First-principles data

crystal & symmetry & system & theory & remark & result & experiment \\
\hline
clean Si-Co-Si trilayer-terminated CoSi2(111) with adsorbed BH3 & - & adsorbed as the whole molecule, 0.91 per square nanometre & RPBE & not checked against measurements & adsorption energy (against half a free B2H6 molecule) -0.13 eV & - \\
O_i in a-In-Ga-O (In:Ga = 2:1) & - & peroxide dumbbell when relaxed at charge 0, O–In bonds of 2.10/2.12 Å at one end and 2.27/2.33 Å at the other, εF at CBM, vs. ½O2 & DFT-r2SCAN & a learned potential made the glass; not checked against measurements, and a related check on crystals missed; one site in one model & formation energy (charge 0) 1.04 eV; formation energy (charge -2) -0.23 eV & - \\
amorphous indium-zinc oxide (1:2 In:Zn) & - & hydroxyl's H at interstitial H (charge -1; with two electrons trapped on metals) & HSE06 on r2SCAN geometries & such values missed their lab check, which had only other elements; a learned potential made the glass; most sites may ionize in a larger cell; some sites include a lasting rearrangement of the glass; most sites are probably less stable than at charge +1 & size of the quadrupole coupling C_Q of ²H (mean over 8 sites) 0.242 MHz; size of the quadrupole coupling C_Q of ²H (lowest of 8 sites) 0.174 MHz; size of the quadrupole coupling C_Q of ²H (highest of 8 sites) 0.293 MHz; scatter (1σ) of the size of the quadrupole coupling C_Q of ²H (over 8 sites) 0.045 MHz & - \\
slab model of the antipolar orthorhombic Pbca ZrO2 (201) surface (free-standing, 8 cation layers) & - & pristine surface, indexed using lattice parameters 10.1, 5.3 and 5.1 Å & r2SCAN on r2SCAN+rVV10 geometries & not checked against measurements & surface energy (mean of both faces) 1.5 J/m²; energy relative to the bulk monoclinic (P21/c) phase 489.1 meV per cation; energy of the crystal that it was cut from relative to the bulk monoclinic (P21/c) phase 39.8 meV per cation; magnitude of the difference between its faces' vacuum levels 0.00 eV & - \\
gas-phase reaction Cu(tfac)2 → Cu(tfac) + tfac & - & tfac: trifluoroacetylacetonato & a collision-limit estimate on PBE0-D3(BJ) & not checked against measurements & log10 of an upper bound on the high-pressure rate constant in s⁻¹ (200 °C) -13.3; log10 of an upper bound on the high-pressure rate constant in s⁻¹ (300 °C) -7.3; log10 of an upper bound on the high-pressure rate constant in s⁻¹ (400 °C) -3.0 & - \\
interstitial N at the coincidence interface of Al3Sc(111) with Si-terminated 3C-SiC(111) & - & A = 1.16 nm² per solute, coincidence lattice of 4:13 surface meshes, azimuthal rotation 13.9°, SiC strained by 4.1% and 4.1% & DFT-r2SCAN & this method missed its lab check; an idealized interface, with no sites tried inside the SiC; the conductor would break within itself first & Rice-Wang change in the work of separation per solute atom (negative if embrittling) (solute on the Al3Sc fracture surface) 1.22 eV; change in the work of separation per area (solute on the Al3Sc fracture surface) 0.17 J/m² & - \\
Ni-Al compound NiAl & Pm-3m & shear plane (123), shear direction [-1-11], remaining stresses zero & RPBE & - & true shear stress (at 21% shear strain) 5.33 GPa; true shear stress (at 24.5% shear strain) 5.94 GPa; true shear stress (at 28% shear strain) 6.43 GPa; true shear stress (at 31.5% shear strain) 6.97 GPa; true shear stress (at 35% shear strain) 7.23 GPa; true shear stress (at 38.5% shear strain) 7.42 GPa & - \\
the product complex of the gas-phase ligand exchange Al(N(CH3)2)3 + AlH3 → AlH(N(CH3)2)2 + AlH2(N(CH3)2) & - & singlet & PW6B95-D3(BJ)//ωB97X-D3(BJ) & not checked against measurements & enthalpy at 298 K relative to the separated reactants -248.5 kJ/mol & - \\
rearranged form of bare β-Ga2O3(010), after replacing 5.1 O per nm² by 2 F each & - & reaction O(surface) + F2(g) → 2 F(surface) + 1/2 O2(g), 1.37 nm² cell & HSE06//r2SCAN+rVV10 & not checked against measurements; a rebuilt layer, which a real surface needn't reach & mean reaction energy (from zero up to this coverage) -5.12 eV & - \\
diamond cubic Si & Fd-3m & zinc-vacancy complex, spin magnetic moments of 1 and 2 μB in charge states -1 and -2, respectively, metastable in charge state -2 & DFT-r2SCAN & it has rearranged away from the named sites; the spin is unsure; the carrier changes its orbital on the way; one charge would lose its carrier to a band; from an extrapolated curve; such barriers missed their lab check, and real ones can be far lower & classical capture barrier from the configuration-coordinate curves (electron capture at charge -1) 0.06 eV & - \\
aminated (001) surface of monoclinic HfO2, bearing bridging NH2 and OH at 3.8 and 3.8 nm⁻², respectively, after adsorbing 3.8 HCl per nm² & - & 1.05 nm² supercell & HSE06//r2SCAN+rVV10 & a rebuilt layer, which a real surface needn't reach; the starting surface has a lower form & shift of the vacuum level from the unmodified surface (against the potential deep in the slab) -0.04 eV & - \\
gaseous Ru(OAc)⁺ & - & triplet, cation of: (acetato)ruthenium & r2SCAN-D4//ωB97X-D3(BJ) & - & electronic energy of the quintet relative to the triplet 0.30 eV & - \\
the gas-phase dissociative electron attachment e⁻ + TaCl2(OMe) → TaCl(OMe) + Cl⁻ & - & - & ωB97M-V//ωB97X-D3(BJ) & not checked against measurements; spin-contaminated; a ground state's spin is unsure & thermochemical threshold energy at 0 K 1.11 eV & - \\
the reaction MoO2Cl2* → MoO2Cl* + Cl* on Si-terminated Mo5Si3(110) & - & - & RPBE//rev-vdW-DF2 & this method puts whole depositions too far uphill & reaction energy (each species adsorbed separately) -0.85 eV & - \\
monoclinic (P21/c) Hf0.5Zr0.5O2 with Ta on 3.12% of the cation sites and N on 1.56% of the anion sites & - & stress-free, one quasi-random Zr16Hf15TaO63N cell & DFT-PBEsol & - & mean static permittivity (at fixed strain) 19.6; lowest principal static permittivity (at fixed strain) 16.3; middle principal static permittivity (at fixed strain) 20.2; highest principal static permittivity (at fixed strain) 22.4 & - \\
(001) surface of SnF4 & - & ligand transfer F* + SiHCl(CH3)2 → Cl* + SiHF(CH3)2, which hands Cl to a top Sn atom (originally bonded to 6 F), 1.65 nm² supercell & ωB97M-V//r2SCAN+rVV10 & not checked against measurements & adsorption energy before reaction (negative if bound) -0.42 eV; reaction energy (from the separated reactants to the separated products) -0.74 eV; reaction energy (from the separated reactants to the adsorbed products, before desorption) -1.28 eV; desorption energy of the gaseous product 0.54 eV & - \\
wurtzite GaN & - & nitrogen interstitial, charge 0, spin 1/2, about Cs symmetry, nucleus: Ga with 4 N at 1.90 to 1.93 Å, 1.9 Å from the atom with the most spin & r2SCAN on HSE06 geometries & the isotropic part lacks core polarization; in a test radical the isotropic part was over 25% off the all-electron value & isotropic ⁶⁹Ga hyperfine coupling a -80.9 MHz; axial ⁶⁹Ga hyperfine coupling b (A∥ = a + 2b) -3.52 MHz & - \\
amorphous indium-gallium oxide (1:1 In:Ga) & - & In atom (bonded to 5 O; 3.91 Å from the defect) at an O vacancy (charge 0; the missing O was bonded to 4 In; nearest metals In at 1.7 Å, In at 2.1 Å, In at 2.5 Å, In at 2.6 Å and Ga at 3.8 Å) & DFT-r2SCAN & not checked against measurements; a learned potential made the glass; includes a lasting rearrangement of the glass; with the core hole its sign may differ & initial-state In 1s binding-energy shift (relative to its element's mean in the defect-free film) -0.04 eV; initial-state In 1s binding-energy shift (relative to the same atom without the defect) 0.10 eV & - \\
transition state of the gas-phase ligand exchange Ru(acac)2(CO)2 + Si2H6 → RuH(acac)(CO)2 + CH3C(O)CHC(CH3)OSiH2SiH3 & - & singlet path; acac: acetylacetonate & ωB97X-D3(BJ) & - & Si-O distance (forming bond) 1.92 Å; Si-O Mayer bond order (forming bond) 0.53 & - \\
interstitial H in amorphous In-Ga oxide (In:Ga = 3:1) & - & Fermi level at the conduction band minimum, against ½H2 & DD-PBE0 & a learned potential made the glass; not checked against measurements & standard deviation over samples of the formation energy at the most stable site (charge +1) 0.17 eV; standard deviation over samples of the formation energy at the most stable site (charge -1, counting only the hydride at -1) 0.17 eV & - \\
a-InGaZnO4 (cooling rate 270 K/ps) & - & Zn atom (bonded to 5 O; 2.73 Å from the defect) at interstitial H (charge +1; as a hydroxyl; nearest metals Ga at 2.3 Å, Ga at 2.7 Å, Zn at 2.7 Å, In at 2.8 Å and Zn at 3.0 Å) & DFT-r2SCAN & not checked against measurements; a learned potential made the glass; without the cell's charged background, about 0.2 eV higher per unit of positive charge; with the core hole its sign may differ & initial-state Zn 1s binding-energy shift (relative to its element's mean in the defect-free film) -0.08 eV; initial-state Zn 1s binding-energy shift (relative to the same atom without the defect) 0.30 eV & - \\
Ni3Si & Pm-3m & - & DFT-PBEsol & - & lattice constant a 3.4611 Å & a = 3.5 Å (L1_2) \\
amorphous In-Ga-Zn oxide (In:Ga:Zn = 1:1:2) & - & Zn atom (bonded to 4 O; 2.94 Å from the defect) at an O vacancy holding one H (charge +1; as H on metal; the missing O was bonded to 1 In and 2 Zn; nearest metals Zn at 1.8 Å, In at 2.0 Å, Zn at 2.8 Å, Zn at 2.9 Å and Zn at 3.0 Å) & LAK on r2SCAN geometries & such values missed their lab check; a learned potential made the glass & quadrupole coupling C_Q of ⁶⁷Zn -20.4 MHz & - \\
polar o-Hf0.5Zr0.5O2 with 3.12% of the cations replaced by Zn and 1.56% of the O sites left vacant as compensation & - & at zero stress, one Zr16Hf15ZnO63 SQS realization, spatially uniform switching, roles of polar and spacer layers exchanged & r2SCAN+rVV10 & another path to the same state is lower & volume per cation site (at the transition state) 35.75 Å³; computed band gap (at the transition state) 4.0 eV & - \\
TiSi (titanium silicide) & Pnma & interstitial hydrogen diffusion, without tunneling correction, fastest diffusion direction [010] & r2SCAN + harmonic transition-state theory & not checked against measurements & log10 of the diffusivity in m²/s (100 °C) -15.2; log10 of the diffusivity in m²/s (400 °C) -11.1; log10 of the diffusivity in m²/s (800 °C) -9.2; activation energy of diffusion (Arrhenius slope at 400 °C) 0.69 eV; log10 of the diffusion prefactor D0 in m²/s (400 °C) -5.9 & - \\
the gas-phase dissociation SO(OH)⁻ → S(OH) + O⁻ & - & - & ωB97M-V//ωB97X-D3(BJ) & not checked against measurements & dissociation energy at 0 K 4.50 eV & - \\
sublimation 1/2 Al2(tBu)4(CH5N2)2(s) → AlC9H23N2(g) (CH5N2 has SMILES C[N-]N) & - & ordered model of a disordered molecular solid, P21/c symmetry, primitive-cell Z = 2 & rev-vdW-DF2 & this method missed its lab check on differences between like compounds; this functional's sublimation energies depend on the pseudopotentials & static sublimation energy (no vibrations) 164.8 kJ/mol; sublimation enthalpy at 298 K (estimated as the static energy minus 2RT) 159.9 kJ/mol & - \\
CH3F adsorbed on hydroxylated α-Al2O3(0001), with 15.3 bridging OH per nm² & - & coverage 0.73 per nm², intact & HSE06-D3//r2SCAN+rVV10 & not checked against measurements & adsorption energy (negative if bound) -0.31 eV & - \\
Ba-substituted m-phase ZrO2 (P21/c) with a Ba cation fraction of 3.12% and a compensating O-vacancy fraction of 1.56% & - & lattice-matched to the polar phase's (001) plane under 0% biaxial strain, own minimum-energy orientation, cation disorder from a single Zr31BaO63 SQS & HSE06 on r2SCAN+rVV10 geometries & not checked against measurements & highest filled level relative to the polar Pca21 film's (aligned at the anions) -0.03 eV; lowest empty level relative to the polar Pca21 film's (aligned at the anions) -0.04 eV & - \\
aqueous cleavage of the Ge-N bond of Ge(OH)3-NHGeH3 (a cluster model of germanium oxynitride) by acid hydrolysis with H3O⁺ & - & 3 extra explicit H2O, [etchant] = 1 M, associative pathway & ωB97M-V/SMD//B3LYP-D4 & this method missed its lab check & Gibbs energy barrier at 25 °C (largest rise from the reactants or any minimum reached first) 48.1 kJ/mol; log10 of the Eyring rate per bond in s⁻¹ (25 °C, 1 mol/L of etchant) 4.4; log10 of the second-order Eyring rate constant per bond in L mol⁻¹ s⁻¹ (25 °C, dilute limit) 7.0 & - \\
surface reaction CH3CH2CH2_ads → CH3CH2CH_ads + H_ads on single-crystal Ru(0001) & - & - & harmonic transition-state theory on rev-vdW-DF2 & this method missed its lab check on barriers & log10 of the forward rate constant in s⁻¹ (200 °C) 11.6; log10 of the forward rate constant in s⁻¹ (300 °C) 11.9; log10 of the forward rate constant in s⁻¹ (400 °C) 12.1; log10 of the backward rate constant in s⁻¹ (300 °C, per site at unit coverages) 6.6 & - \\
isolated W adatom on W(110) with 0.25 ML of Si substituted into the surface layer & - & - & r2SCAN+rVV10 & the added element's arrangement is assumed & distance to the nearest Si atom (at its lowest site) 2.39 Å; height above the clean surface's outermost atom (at its lowest site) 1.43 Å; Bader charge (at its lowest site) -0.32 e; magnitude of its Hirshfeld spin moment (at its lowest site) 0.00 μB & - \\